DFT results

HSE06 gives the (010) surface plane of Mg1 O5 Se2 (Pbcn) (outermost layer Mg, subsurface 3 O, 2 Se, 2 O, 2 O, 2 Se, 3 O, Mg and Mg, from the bulk band edges) an electron affinity χ of 3.04 eV.

r2SCAN gives the Pd_Sn–Sn_Pd double antisite in Pd5SnP (palladium tin phosphide) (P4/mmm) (charge: 0) a close anti-site pair energy of 2.43 eV.

r2SCAN+rVV10 gives Ag1 Al1 P2 Se6 (C2) a monolayer thickness between outermost atomic centers of 3.40 Å, an interlayer distance in the bulk crystal of 6.76 Å and a d_min (interlayer, atom to atom) of 3.85 Å.

r2SCAN predicts that the (111) surface plane of LuNi2O4 (lutetium nickel oxide) (Fd-3m) (outermost layer half a plane of O, subsurface O) has an electron work function of 6.97 eV.

r2SCAN+rVV10 predicts that the (20-1) surface of Ba3Zn2P4 (C2/m) (ending in half a plane of Ba over P) has an E_surf of 0.67 J m⁻².

HSE06 gives Mg on In's site next to O on P's site in zinc-blende InP (F-43m) (remark: shallow levels aren't counted) an only stable charge state of 0 e.

HSE06 gives the (01-15) surface plane of Ga2S3 (gallium sulfide) (R-3m) (outermost layer S, subsurface Ga2S, from the bulk band edges) an electron affinity χ of 5.25 eV.

r2SCAN predicts that the (001) surface plane of CePd2As2 (cerium palladium arsenide) (I4/mmm) (outermost layer half a plane of Pd, subsurface As) has a direction-averaged surface stress (tensile positive) of 0.2 N/m.